First-principles data

Pd$_2$InTlF$_6$ [Fm-3m]
functional: LDA
mean atomic volume: 15 Å^3/atom